## B4 zinc(II) oxide, point defect Rh(Zn), charge +1, spin 1, about C3v symmetry, nucleus: Zn with 4 O at 1.94 to 2.01 Å, 2.99 Å from the atom with the most spin, mean of 3 alike
r2SCAN on HSE06 geometries results
remark: the isotropic part lacks core polarization
⁶⁷Zn Fermi contact parameter a: -2.35 MHz
axial hyperfine parameter b(⁶⁷Zn) (where A∥ = a + 2b): 0.12 MHz